Computed values

According to r2SCAN+rVV10, a PtSe2(0001)/SnO2(110) stack, coincidence cell 2 (remark: this method failed a lab check: work of separation) has a W_sep of 0.459 J m-2.